1. Si-I, interstitial Ru, charge +1, spin 1/2, about D2d symmetry, nucleus: Si with 4 Si at 2.33 to 2.36 Å, 4.8 Å from the atom with the most spin, mean of 4 alike: DFT-HSE06 (remark: the isotropic part lacks core polarization) principal ²⁹Si hyperfine value (smallest in size) 4.11 MHz, principal ²⁹Si hyperfine value (middle in size) 4.24 MHz, principal ²⁹Si hyperfine value (largest in size) 4.71 MHz